Calculated properties

Within LDA, the Sb_Zr^0 defect (8-fold site) in Zr5Sb3 [P6_3/mcm, hexagonal] (supercell size: 48 atoms, chemical potential limit: Sb-rich) (remark: doubtful: it includes the strain energy of another functional's geometry) is found to have an E_f of 1.08 eV.

A neutral N vacancy (next to 4 In and 2 Sc) in Sc2In2GaN5 [Immm] (30-atom cell, from the pure elements) was studied in r2SCAN, where its E_f equals 2.63 eV.

Within r2SCAN, the v_V^0 defect (13-fold site) in V6Ge2P [P31m, trigonal] (27-atom simulation cell, with respect to the elemental phases) is found to have an E_f of 2.17 eV.

Within r2SCAN+SOC, a neutral Ga-on-Sc antisite (14-fold site) in Sc3Rh4Ga [R-3m] (32-atom cell, from the pure elements) is found to have an E_f of 0.69 eV.

Within SCAN+rVV10, the As_Sb^0 defect (next to 4 In) in In2Al2AsSb3 [P-4m2, tetragonal] (32-atom simulation cell, with respect to the elemental phases) (remark: doubtful: it includes the strain energy of another functional's geometry) is found to have an E_f of -0.25 eV.

The In_As^0 defect (site 2 of 4) in ordered In0.25Ga0.75As [P3m1, trigonal] (32-atom simulation cell, with respect to the elemental phases) was studied in GAM (remark: doubtful: it includes the strain energy of another functional's geometry), where its E_f equals 2.50 eV.

Within HSE06, the V_In^0 defect (site 2 of 3) in Au4In7Bi [P-43m, cubic] (24-atom simulation cell, with respect to the elemental phases) (remark: doubtful: it includes the strain energy of another functional's geometry) is found to have an E_f of 1.03 eV.

The V_Nb^0 defect (site 2 of 4) in ZrTaNb4N6 [P3m1, trigonal] (48-atom simulation cell, with respect to the elemental phases) was studied in r2SCAN, where its E_f equals 2.32 eV.

Within MACE-MPA-0 (machine-learned potential), the Hf_Ti^0 defect in ordered Hf0.5Ti0.5N [R-3m, rhombohedral] (28-atom simulation cell, with respect to the elemental phases) is found to have an E_f of -0.12 eV.

A neutral B interstitial in CaPtGa [P-6m2] (36-atom cell, from the pure elements) was studied in PBEsol, where its E_f equals 0.71 eV.

Within r2SCAN, the V_Al^0 defect (site 1 of 3) in In4Al3Sb7 [Cm, monoclinic] (42-atom simulation cell, with respect to the elemental phases) (remark: doubtful) is found to have an E_f of 2.73 eV.

The Nb_Mo^0 defect (site 2 of 2) in a sheet of NbMo2Se6 (27-atom simulation cell, with respect to the elemental phases) was studied in BEEF-vdW (remark: doubtful: it includes the strain energy of another functional's geometry), where its E_f equals -0.46 eV.

Within vdW-DF-cx, the V_In^0 defect (site 1 of 2) in In2GaN3 [R3, rhombohedral] (24-atom simulation cell, with respect to the elemental phases) (remark: doubtful: it includes the strain energy of another functional's geometry) is found to have an E_f of 6.05 eV.

A neutral Al vacancy in LaGa6Al [P4/mmm] (32-atom cell, from the pure elements) was studied in HSE06 (remark: doubtful: it includes the strain energy of another functional's geometry), where its E_f equals -0.08 eV.

The V_Pt^0 defect (site 1 of 2) in MoPt3 [I4/mmm, tetragonal] (supercell size: 36 atoms, chemical potential limit: Pt-rich) was studied in PBEsol, where its E_f equals 1.66 eV.

Within r2SCAN+D4, the V_Cd^0 defect (site 3 of 3) in Cd3Zn2S4Te [Imm2, orthorhombic] (30-atom simulation cell, with respect to the elemental phases) is found to have an E_f of 4.13 eV.